| formula | case | functional | remark | result |
|---|---|---|---|---|
| CHCCHCHCO on the (110) surface of molybdenum | - | RPBE//rev-vdW-DF2 | the same calculation in rev-vdW-DF2 missed its lab check | E_form (ref. CH4(g), H2O(g), H2(g)) 5.08 eV |
| cyclo[C(CH2CH3)CH2CH2CHCH] adsorbed on Ru(0001) | - | optB88-vdW//rev-vdW-DF2 | the same calculation in rev-vdW-DF2 missed its lab check | ΔE_form (ref. CH4(g) and H2(g)) 4.55 eV |
| Rh(cyclo[CCH2CH2CHCHCH2CH2CH])Cp adsorbed on Rh(211) | - | optB88-vdW//rev-vdW-DF2 | the same calculation in rev-vdW-DF2 missed its lab check; some starts fell apart, so it may be short-lived | formation energy relative to Rh(s), CH4(g) and H2(g) 9.87 eV |
| atomic Ir adsorbed on Ir(211) | - | optB88-vdW//rev-vdW-DF2 | the same calculation in rev-vdW-DF2 missed its lab check | ΔEf (reference: Ir(s)) 0.49 eV |
| interstitial O in amorphous InGaZnO4 (cooled at 270 K/ps) | at a site where it rests at charge 0 as a peroxide ion, with O bonded to Zn at 2.00 Å, In at 2.09 Å, and O bonded to In at 2.12 Å, Zn at 2.27 Å, Zn at 2.32 Å, Fermi level at the conduction band minimum, against ½O2 | HSE06 (relaxed in HSE06) | a learned potential made the glass; not checked against measurements, and a related check on crystals missed; one site in one model; includes a lasting rearrangement of the glass | E_form, charge state -1 -0.67 eV; E_form, charge state -2 -1.49 eV |